| Compound | System | Theory | Remark | Result |
|---|---|---|---|---|
| amorphous HfO2 with 6.7 OH per nm² | reaction O-H* + HfCpCl3 → O-HfCl3* + CpH (HfCpCl3 = trichloro(cyclopentadienyl)hafnium), 1.19 nm² cell | r²SCAN+rVV10 | this method missed its lab check on barriers; one patch of a glass that a learned potential made | surface reaction barrier starting from the adsorbed state 1.17 eV; apparent activation energy relative to the separated reactants -1.24 eV |
| Ir_4 cluster on α-cristobalite SiO₂(101) with 4.9 single silanols per nm² | best structure from the search, no reaction with the substrate | DFT-PBEsol | the same calculation in r2SCAN+rVV10 missed its lab check; rests on an intact structure that is metastable against reacting with the surface | energy per atom relative to the bulk metal 3.74 eV; cluster binding energy per atom with respect to atoms in vacuum (> 0 if bound) 4.63 eV; energy to split into supported clusters of 2 and 2 atoms 4.96 eV |